DFT results

| crystal | symmetry | case | functional | energy of formation [eV] |
|---|---|---|---|---|
| orthorhombic ordered In0.75Ga0.25As0.75Sb0.25 | Amm2, #38 | neutral Ga on the In site (next to 4 As), pure-element reservoirs, 32-atom supercell | MACE-MPA-0 (machine-learned potential) | -0.01 |